MoV6(10-10) surface (space group R-3) / r2SCAN / surface energy: 2.85 J/m²
Ga10NiY3(111) surface (space group Pmmm), spin polarization neglected / r2SCAN / surface energy: 1.18 J/m²
C2NiY(111) surface (space group Amm2), spin polarization neglected / r2SCAN / surface energy: 1.50 J/m²
CoSn2 (space group I4/mcm), (312) surface / r2SCAN / surface energy: 0.79 J/m²
spinel Al2CdS4(110) surface (space group Fd-3m) / r2SCAN (remark: may be polar) / surface energy: 0.66 J/m²
CaCoLaNbO6(11-3) surface (space group Pc) / r2SCAN / surface energy: 1.22 J/m²
Ru3Ti5(110) surface (space group P4/mmm) / r2SCAN / surface energy: 2.38 J/m²
AcIn2Ir2(101) surface (space group P4/nmm) / r2SCAN+rVV10 / surface energy: 1.41 J/m²
Sn3U(221) surface (space group Pm-3m) / r2SCAN / surface energy: 0.70 J/m²
AlCl6In3(130) surface (space group Cmc21) / r2SCAN+rVV10 / surface energy: 0.17 J/m²
Ti5Ga3B (space group P63/mcm), (21-30) surface / r2SCAN / surface energy: 2.11 J/m²
AlCu2Si2(210) surface (space group P4/nmm) / r2SCAN / surface energy: 0.86 J/m²
CaCu5-type Ni5Y(20-21) surface / r2SCAN / surface energy: 2.11 J/m²
Sb5Sm3Ti(11-20) surface (space group P63/mcm) / r2SCAN / surface energy: 0.66 J/m²
Mg5Rh2(11-20) surface (space group P63/mmc) / PBEsol / surface energy: 1.17 J/m²
chalcopyrite As2CdSn(211) surface / r2SCAN+rVV10 / surface energy: 0.72 J/m²